Simulation summary

| compound | space group | case | functional | remark | result | measured |
|---|---|---|---|---|---|---|
| hexagonal La2O3 | - | - | HSE | - | computed smallest direct gap 5.404 eV | La2O3 (C-form, Ia-3): optical gap = 5.6 eV (film, onset of strong absorption, UV absorption edge) |
| Al8P5As3 | Amm2 | Amm2 order with 54% unlike pairs | r²SCAN | - | ΔE_f -0.7 eV/atom | - |
| ZnZr3N2 | P6_3/mmc, no. 194 | - | PET-MAD-S 1.6 (machine-learned potential) | - | stiffness matrix element C44 82.99 GPa; Poisson's ratio (Voigt–Reuss–Hill average) 0.255; v_L (polycrystal) 6.282 km s⁻¹; speed of sound (shear waves, polycrystal) 3.603 km s⁻¹; Θ_D (elastic) 486.3 K | - |
| SnGeSi8 | Imm2, no. 44 | - | PET-MAD-S 1.6 (machine-learned potential) | - | lowest q = 0 optical phonon frequency ν_opt (minus sign if imaginary) 71.32 cm-1 | - |
| Hg2Pb2S3Te | Pmmm, no. 47 | - | SCAN | doubtful: it includes the strain energy of another functional's geometry | ΔE_f -0.2 eV/atom | - |
| BiCu2Ba2SbF2 | P4mm, no. 99 | - | GGA-PBEsol | - | V/N 23 Å3/atom | - |
| Sc4TaCd5 | P4/mmm | - | MACE-MPA-0 (machine-learned potential) | - | stiffness matrix element C11 69.72 GPa; stiffness matrix element C12 75.28 GPa; stiffness matrix element C13 65.93 GPa; stiffness matrix element C33 92.07 GPa; stiffness matrix element C44 64.09 GPa | - |
| HgCd3S2Se2 | R3m, no. 160 | - | Stillinger-Weber (force field) | - | lowest q = 0 optical phonon frequency ν_opt (minus sign if imaginary) 46.41 cm-1 | - |